{"compound": "tetragonal AsCa₄ClTe₂", "space_group": "I4/mmm, #139", "system": "in the Ca₄SbTe₂Cl lattice", "method": "HSE", "calculated band gap [eV]": 2.4}
{"compound": "tetragonal AgF₅ORb₂Zr", "space_group": "I4mm, #107", "method": "LDA", "atomic volume [A^3/atom]": 17}
{"compound": "monoclinic CoCu₁₀Pt", "space_group": "C2/m, #12", "method": "r²SCAN", "remark": "without LO-TO splitting", "maximum zone-center phonon frequency (no LO-TO splitting) [cm-1]": 259}
{"compound": "trigonal MoNbSSe₃", "space_group": "P3m1, #156", "method": "LDA", "atomic volume [A^3/atom]": 19}